According to r2SCAN, Hf2ZrSb in Cmcm has a bulk modulus of 113 GPa. At the r2SCAN level, Sc2Pt3 in Fdd2 shows a colour CIELAB (L*) of 79, a colour CIELAB (a*) of -1, a colour CIELAB (b*) of 1 and a colour CIELAB (C*) of 1.